F atom elimination from HfF₂(OH)₂ upon gas-phase electron capture to leave the HfF(OH)₂⁻ anion; ωB97M-V//ωB97X-D3(BJ) (remark: not checked against measurements); Eth (thermochemical, 0 K): 6.27 eV
electron-impact cracking of Mo(CO)₃(NH₃) gas to Mo(CO)₂(NH₃)⁺ + CO + 2e⁻; B2GP-PLYP-D3(BJ)//ωB97X-D3(BJ) (remark: not checked against measurements; a ground state's spin is unsure); Eth (thermochemical, 0 K): 9.33 eV
the gas-phase ion-pair formation e⁻ + POBr → PBr⁺ + O⁻ + e⁻; ωB97M-V//ωB97X-D3(BJ) (remark: not checked against measurements); Eth (thermochemical, 0 K): 13.93 eV
Cl atom elimination from BClI₂ upon gas-phase electron capture to leave the BI₂⁻ anion; r2SCAN-D4//ωB97X-D3(BJ) (remark: not checked against measurements); Eth (thermochemical, 0 K): 3.13 eV
gas-phase dissociative ionization e⁻ + SiH3CH2SiH2Me → SiH3CH2SiHCH3 + H⁺ + 2 e⁻, parent molecule: 1,3-disilabutane; CCSD(T)//ωB97X-D3(BJ) (remark: not checked against measurements); Eth (thermochemical, 0 K): 17.54 eV
gas-phase dissociative electron attachment e⁻ + IrCp(CO)(PF3) → IrCp(CO) + PF3⁻; B2GP-PLYP-D3(BJ)//ωB97X-D3(BJ) (remark: not checked against measurements; a ground state's spin is unsure); Eth (thermochemical, 0 K): 3.63 eV
ionizing collision of an electron with a free PCl molecule yielding P + Cl⁺ + 2e; B2GP-PLYP-D3(BJ)//ωB97X-D3(BJ) (remark: not checked against measurements); Eth (thermochemical, 0 K): 16.16 eV
gas-phase ion-pair formation e⁻ + C6F14 → n-C4F9⁺ + C2F5⁻ + e⁻, parent molecule: perfluorohexane; ωB97M-V//ωB97X-D3(BJ) (remark: not checked against measurements); Eth (thermochemical, 0 K): 10.63 eV
loss of O⁻ from RuO₂I on gas-phase electron attachment to leave neutral RuOI; CCSD(T)//ωB97X-D3(BJ) (remark: not checked against measurements; some of this molecule's thresholds have a large triples correction; a ground state's spin is unsure); Eth (thermochemical, 0 K): 3.91 eV
gas-phase dissociative electron attachment e⁻ + TaCl3(OMe) → TaCl2(OMe) + Cl⁻; ωB97M-V//ωB97X-D3(BJ) (remark: not checked against measurements; spin-contaminated); Eth (thermochemical, 0 K): 0.63 eV
the gas-phase ion-pair formation e⁻ + ZnCl(NC4H8) → Zn(NC4H8)⁺ + Cl⁻ + e⁻, ligand: pyrrolidino; r2SCAN-D4//ωB97X-D3(BJ) (remark: not checked against measurements); Eth (thermochemical, 0 K): 7.85 eV
the gas-phase dissociative ionization e⁻ + HfCp2Me2 → HfCp2Me⁺ + CH3 + 2 e⁻; B2GP-PLYP-D3(BJ)//ωB97X-D3(BJ) (remark: not checked against measurements); Eth (thermochemical, 0 K): 8.47 eV